First-principles data

LAK on r2SCAN geometries gives an O atom (bonded to 1 Ga and 2 Zn; 3.49 Å from the defect) at an O vacancy holding one H (charge +1; as H on metal; the missing O was bonded to 3 Ga; nearest metals Ga at 1.9 Å, Ga at 2.0 Å, Ga at 2.3 Å, Ga at 3.4 Å and Ga at 3.4 Å) in amorphous Ga-Zn-O with Ga:Zn = 5:1 (remark: such values missed their lab check; a learned potential made the glass) a nuclear quadrupole coupling constant C_Q of ¹⁷O of 4.78 MHz.

LAK on r2SCAN geometries gives an O atom (bonded to 2 In, 1 Ga and 1 Zn; 3.89 Å from the defect) at an O vacancy (charge +2; the missing O was bonded to 2 In, 1 Ga and 1 Zn; nearest metals Zn at 2.2 Å, Ga at 2.3 Å, In at 2.5 Å, In at 2.5 Å and Ga at 3.2 Å) in amorphous In-Ga-Zn-O (In:Ga:Zn = 4:1:1) (remark: such values missed their lab check; a learned potential made the glass; includes a lasting rearrangement of the glass) a nuclear quadrupole coupling constant C_Q of ¹⁷O of -1.86 MHz.

r2SCAN with semicore states gives an O atom (bonded to 1 In, 1 Ga and 1 Zn at 1.86 to 2.14 Å) in amorphous In-Ga-Zn-O (In:Ga:Zn = 2:1:2) (defect-free, melt-quenched sample 5) (remark: such values missed their lab check; a learned potential made the glass) a nuclear quadrupole coupling constant C_Q of ¹⁷O of 5.23 MHz.

HSE06 on r2SCAN geometries gives an O atom (neighbours Ga at 1.81 Å (which has 4 O), Zn at 1.88 Å (4 O), In at 2.15 Å (5 O); 3.6 Å from the defect) at an O vacancy (charge 0; the missing O was bonded to 2 In and 1 Ga; nearest metals In at 1.7 Å, Ga at 1.8 Å, In at 2.6 Å, Zn at 3.7 Å and Ga at 3.8 Å) in amorphous In-Ga-Zn-O (In:Ga:Zn = 10:1:1) (remark: such values missed their lab check; a learned potential made the glass) a nuclear quadrupole coupling constant C_Q of ¹⁷O of 5.04 MHz and an electric field gradient asymmetry parameter of 0.39.

HSE06 on r2SCAN geometries predicts that an O atom (bonded to 3 In and 1 Zn; 2.90 Å from the defect) at interstitial H (charge -1; as a hydroxyl; nearest metals Zn at 2.4 Å, Ga at 2.4 Å, In at 2.6 Å, In at 2.8 Å and Zn at 3.0 Å) in amorphous In-Ga-Zn-O (In:Ga:Zn = 2:1:3) (remark: such values missed their lab check; a learned potential made the glass; metals trap two of the electrons, and in HSE06 such forms are almost never as stable as charge +1) has a nuclear quadrupole coupling constant C_Q of ¹⁷O of 3.01 MHz.

r2SCAN gives an O atom (of a hydroxyl; neighbours In at 2.14 Å (which has 5 O), In at 2.19 Å (5 O), In at 2.34 Å (5 O); H at 1.020 Å; 1.02 Å from the defect) at interstitial H (charge -1; as a hydroxyl; nearest metals Ga at 2.5 Å, In at 2.5 Å, In at 2.7 Å, In at 2.7 Å and In at 2.8 Å) in amorphous In-Ga oxide (In:Ga = 1:1) (remark: such values missed their lab check; a learned potential made the glass; it may ionize in a larger cell; metals trap two of the electrons, and in HSE06 such forms are almost never as stable as charge +1; includes a lasting rearrangement of the glass; the sign means little, as η is near 1) a nuclear quadrupole coupling constant C_Q of ¹⁷O of -3.15 MHz and an electric field gradient asymmetry parameter of 0.94.

HSE06 on r2SCAN geometries gives an O atom (bonded to 1 Ga and 2 Zn; 3.34 Å from the defect) at an O vacancy holding one H (charge -1; as H on metal; the missing O was bonded to 3 Ga; nearest metals Ga at 1.7 Å, Ga at 1.8 Å, Ga at 2.2 Å, Zn at 2.9 Å and Ga at 3.1 Å) in amorphous Ga-Zn-O with Ga:Zn = 2:1 (remark: such values missed their lab check; a learned potential made the glass; metals trap two of the electrons) a nuclear quadrupole coupling constant C_Q of ¹⁷O of 5.70 MHz.

HSE06 on r2SCAN geometries gives an O atom (bonded to 1 Ga and 3 Zn; 2.93 Å from the defect) at an O vacancy (charge +2; the missing O was bonded to 1 In, 1 Ga and 2 Zn; nearest metals Zn at 1.9 Å, Zn at 2.2 Å, Ga at 2.4 Å, In at 2.6 Å and Zn at 3.1 Å) in amorphous In-Ga-Zn oxide (In:Ga:Zn = 5:1:6) (remark: such values missed their lab check; a learned potential made the glass) a nuclear quadrupole coupling constant C_Q of ¹⁷O of -3.28 MHz.